| Compound | Space group | System | Functional | Remark | Result |
|---|---|---|---|---|---|
| perovskite cell of 8 BaTiO₃ units with 4 of its barium atoms replaced by calcium | - | single SQS, fully relaxed, space group Pmm2, pseudocubic a ≤ b ≤ c | LDA | not checked against measurements | lattice constant a 3.834 Å; lattice constant b 3.847 Å; lattice constant c 3.967 Å; volume per formula unit 58.52 Å³ |
| gas-phase electron-impact dissociative ionization AlF(OH)₂ + e⁻ → OH⁺ + AlF(OH) + 2e⁻ | - | - | r²SCAN-D4//ωB97X-D3(BJ) | not checked against measurements | thermochemical threshold energy at 0 K 18.26 eV |
| Ti2N | P42/mnm | Au on Ti's site | PBEsol on r²SCAN geometries | not checked against measurements | solution energy (against bulk Au and bulk Ti) 4.04 eV |
| melt-quenched amorphous InGaZnO₄ (quench rate 3 K/ps) | - | O atom (bonded to 1 In, 1 Ga and 2 Zn at 1.86 to 2.22 Å), quenched structure 5, no defects | r²SCAN | such values missed their lab check; a learned potential made the glass | quadrupole coupling C_Q of ¹⁷O 1.91 MHz; field-gradient asymmetry η 0.57 |
| neodymium-doped tetragonal ZrO₂ (space group P42/nmc) with Nd on 6.25% of its cation sites and compensating vacancies on 1.56% of its O sites | - | lattice-matched to the polar phase's (001) plane under +2% biaxial strain, own minimum-energy orientation, cation disorder from a single Zr₃₀Nd₂O₆₃ SQS | r²SCAN+rVV10 | the tetragonal cell is distorted, and is tetragonal only on average | volume per cation site 35.60 Å³; mean in-plane stress (positive if tensile) 4.6 GPa |
| thermal atomic layer deposition of Ru on Ru(0001) using Ru(EtCp)2 and N₂O | - | doses: 10 Pa for 2 s then 100 Pa for 10 s, with 5 s purges | a mean-field microkinetic model on rev-vdW-DF2 (worse than guessing on published processes) | this model missed its lab check; the model has no sink for the precursor's carbon, so any that stays limits growth; self-limited growth, with solid C favoured | net Ru growth per cycle (300 °C) 0.96 atoms/nm² |
| on Rh(111), the step Rh(CH₃C(O)CHC(CH₂)O)(a) → Rh(a) + CH₃C(O)CHC(CH₂)O(a) | - | - | harmonic transition-state theory on r²SCAN+rVV10//rev-vdW-DF2 | the same calculation in rev-vdW-DF2 missed its lab check on barriers; the slab's lower magnetic state isn't used | log10 of the forward rate constant in s⁻¹ (200 °C) 5.6; log10 of the forward rate constant in s⁻¹ (300 °C) 6.9; log10 of the forward rate constant in s⁻¹ (400 °C) 7.8; log10 of the backward rate constant in s⁻¹ (300 °C, per site at unit coverages) 10.1 |
| the gas-phase dissociation WSF4⁺ → WF4⁺ + S | - | - | ωB97M-V//ωB97X-D3(BJ) | not checked against measurements | dissociation energy at 0 K 2.67 eV |